DFT results

Crystal & Space group & Case & Theory & Remark & Result \\
\hline
demicheleite-(I) (bismuth thioiodide) & #62 & iodine-site tellurium (TeI), 1 of 8 replaced & r2SCAN+D4 & - & net spin magnetization integrated over the cell 1 μ_B; highest spin magnetic moment among all atomic sites 0.448 μ_B \\
Hf3ZrS8 & P-3m1 & neutral S vacancy (site 2 of 4), 36-atom cell & DFT (PBE) & doubtful: the moment doesn't fit the electron count, so bands are partly filled on this k-mesh & net spin magnetization integrated over the cell 1.504 μ_B; highest spin magnetic moment among all atomic sites 0.484 μ_B \\
Ti$_2$ZrS$_6$ & #164 & neutral missing sulfur atom (VS) (site 1 of 3), supercell size: 36 atoms & DFT (LDA) & doubtful & net spin magnetization integrated over the cell 0.456 μ_B; highest spin magnetic moment among all atomic sites 0.043 μ_B \\
Cd$_2$Zn$_3$S$_3$Se$_2$ & #8 & sulfur-site phosphorus (PS) (next to 4 Zn), 1 of 9 replaced & DFT (LDA) & doubtful & net spin magnetization integrated over the cell 0.002 μ_B; highest spin magnetic moment among all atomic sites 0.000 μ_B \\
Na$_2$Li$_2$Ba$_3$SrH$_{12}$ & #115 & lithium-site lead (PbLi), 1 of 4 replaced & DFT (r2SCAN) & doubtful: the moment doesn't fit the electron count, so bands are partly filled on this k-mesh & net spin magnetization integrated over the cell 0.870 μ_B; highest spin magnetic moment among all atomic sites 0.174 μ_B \\
Hf$_2$ZrMoO$_8$ & #38 & neutral missing oxygen atom (VO) (site 4 of 6), supercell size: 24 atoms & DFT (PBEsol) & - & net spin magnetization integrated over the cell 5.99 μ_B; highest spin magnetic moment among all atomic sites 2.494 μ_B \\
TiSiC$_2$ & #156 & titanium-site vanadium (site 2 of 3), 1 of 12 replaced & DFT (PBE) & doubtful: the moment doesn't fit the electron count, so bands are partly filled on this k-mesh & net spin magnetization integrated over the cell 0.751 μ_B; highest spin magnetic moment among all atomic sites 0.142 μ_B \\
Ge$_2$SiN$_4$ & #9 & neutral native nitrogen interstitial (N$_\text{i}$), supercell size: 28 atoms & DFT (PBE) & - & net spin magnetization integrated over the cell 1 μ_B \\